DFT-HSE06 gives interstitial H near the interface of SiO2 on relaxed Si0.25Ge0.75(001) (0.6 Å into the Si0.25Ge0.75 from interface 2, bonded to 2 Si at charge +1, bonded to 1 Si at charge -1) (remark: one site in one model; its rebonding leaves an atom further out short of a bond; this method missed its lab check) an isotropic 73Ge hyperfine parameter at the most spin-polarized atom in charge state 0 of -108.3 MHz.